According to rev-vdW-DF2, adsorbed MoOI on Si-terminated tetragonal MoSi2(112) has a shortest interfacial Mo–Si bond, adsorbate Mo to surface Si of 2.51 angstrom, a minimum Mo-Mo bond length between adsorbate and surface of 3.18 angstrom, a shortest interfacial O–Si bond, adsorbate O to surface Si of 1.67 angstrom, a d(Mo–I) in the adsorbate of 2.67 angstrom and a d(Mo–O) in the adsorbate of 1.96 angstrom.